Computed values

| Compound | Symmetry | System | measured | Method | Remark | Result |
|---|---|---|---|---|---|---|
| YSbS3 | P21/m | - | - | LDA | - | computed largest energy gap near the Fermi level 0.684 eV; computed HOMO-LUMO gap 0.684 eV |
| Ga2Al2AsSb3 | Cm | P substituting for Sb (site 4 of 6), 1 in 18 | - | HISS+SOC | - | computed largest energy gap near the Fermi level 0.433 eV; computed HOMO-LUMO gap 0.433 eV |
| rhombohedral barium carbodiimide | - | Ba-site Ca, 1 in 12 | - | r2SCAN | - | computed largest energy gap near the Fermi level 2.637 eV; computed HOMO-LUMO gap 2.637 eV |
| SnCdNa2Cl6 | R3 | - | - | PBEsol | - | computed largest energy gap near the Fermi level 2.617 eV; computed HOMO-LUMO gap 2.617 eV |
| Pb3SSe2 | P-1 | neutral interstitial Pb, 24-atom cell | - | HSE06 | - | computed largest energy gap near the Fermi level 0.324 eV; computed HOMO-LUMO gap 0.324 eV |
| PbCdKCs | Ama2 | K-site Ba, 25% Ba | - | DD-r2SCANH | - | computed largest energy gap near the Fermi level 0.411 eV; computed HOMO-LUMO gap 0.000 eV |
| MnCsO6At | P312 | - | - | r2SCAN | - | computed largest energy gap near the Fermi level 0.700 eV; computed HOMO-LUMO gap 0.645 eV |
| BaTa6O16 | Amm2 | P substituting for O (site 10 of 10), 6.25% P | - | LDA | doubtful | computed largest energy gap near the Fermi level 0.651 eV |
| NpNa5O6 | C2/m | Na-site Mg (site 3 of 3), 1 in 15 | - | r2SCAN | doubtful: the cell isn't fully relaxed | computed largest energy gap near the Fermi level 1.062 eV; computed HOMO-LUMO gap 0.000 eV |
| ordered Na0.75Li0.25I | Cmmm | Na-site Pb (site 2 of 2), 1 in 12 | - | HSE06 | - | computed largest energy gap near the Fermi level 3.060 eV; computed HOMO-LUMO gap 1.197 eV; net spin magnetization integrated over the cell 1 μ_B |
| dimagnesium silicate (Mg2SiO4) | P-3m1 | Mg-site Nb (site 2 of 2), 1 in 12 | undoped Mg2SiO4 (forsterite, Pnma): band gap = 8.8 eV | HSE06 | - | computed largest energy gap near the Fermi level 4.131 eV; computed HOMO-LUMO gap 2.101 eV; net spin magnetization integrated over the cell 3 μ_B; maximum site-projected spin moment 1.712 μ_B |
| α-Ga4GeO8 | - | O-site Se (next to 1 Ga and 2 Ge), 1 in 24 | - | HSE06 | - | computed largest energy gap near the Fermi level 3.403 eV; computed HOMO-LUMO gap 3.403 eV |
| NbIrCuAl | F-43m | In substituting for Al, 1 in 8 | - | PBE0 | - | computed largest energy gap near the Fermi level 1.134 eV; computed HOMO-LUMO gap 1.134 eV |
| Cu2HgSiS2Se2 | Fmm2 | In substituting for Si, 1 in 4 | - | r2SCAN | - | computed largest energy gap near the Fermi level 0.463 eV; computed HOMO-LUMO gap 0.000 eV |
| CuAsSe2 | Pnma | Cu-site Mn, 25% Mn | - | HSE06+D3(BJ) | doubtful: the moment doesn't fit the electron count, so bands are partly filled on this k-mesh | computed largest energy gap near the Fermi level 0.221 eV; computed HOMO-LUMO gap 0.000 eV; net spin magnetization integrated over the cell 5 μ_B; maximum site-projected spin moment 4.466 μ_B |
| V2FeAg2KO8 | P-3 | neutral vanadium antisite on the Ag site, 42-atom cell | - | r2SCAN | not the ground state; doubtful | computed largest energy gap near the Fermi level 0.841 eV |